Calculated properties

orthorhombic In4NP3 (space group Amm2) was studied in r2SCAN meta-GGA, where its density equals 5.118 g/cm³, its mean distance to the nearest neighbour equals 2.370 Å, its lattice constant a equals 4.011 Å, its lattice constant b equals 8.062 Å, its lattice constant c equals 11.36 Å and its mean distance from the In site to its first shell of neighbours equals 2.425 Å. orthorhombic TaRhAl (space group Imma) was studied in GGA-PBEsol, where its elastic Debye temperature equals 394.8 K. Within r2SCAN meta-GGA, tetragonal Mg2AgPtSb2 (space group P-4m2) is found to have a density of 7.558 g/cm³, a mean distance to the nearest neighbour of 2.734 Å, a mean distance from Pt to its 8 nearest neighbours of 2.725 Å and a mean distance from Ag to its 8 nearest neighbours of 2.815 Å. CsAuZnTe2 (space group Cmme) was studied in GGA-PBEsol, where its transverse speed of sound in a polycrystal equals 0.875 km/s and its elastic Debye temperature equals 91.37 K. In2GaAl2P5 (space group I-4m2) (+0.75% shear strain between [110] and [001]) was studied in HSE06 hybrid DFT, where its calculated band gap equals 2.21 eV. trigonal SbS (space group P-3m1) (+0.75% shear strain between [11-20] and [0001]) was studied in r2SCAN+D3(BJ), where its mean distance to the nearest neighbour equals 2.731 Å, its shortest distance from Sb to its first shell of neighbours equals 2.665 Å and its longest distance from Sb to its first shell of neighbours equals 2.901 Å. Within r2SCAN meta-GGA, cubic Ca6HfSe2S6 (space group Fm-3m) is found to have a density of 3.406 g/cm³, a mean distance to the nearest neighbour of 2.735 Å, a lattice constant a of 11.45 Å, a mean distance from S to its 5 nearest neighbours of 2.818 Å and a mean distance from Se to its 5 nearest neighbours of 2.862 Å. calcite CaCO3 (space group R-3c) was studied in r2SCAN meta-GGA, where its lattice constant a equals 5.021 Å, its lattice constant c equals 16.96 Å, its density equals 2.693 g/cm³, its mean distance to the nearest neighbour equals 1.506 Å, its shortest distance from C to its first shell of neighbours equals 1.291 Å and its longest distance from C to its first shell of neighbours equals 1.291 Å. In the lab, it shows a = 4.99, c = 17.1 Å (calcite) and a density of 2.71 g/cm³ (trigonal (marble)).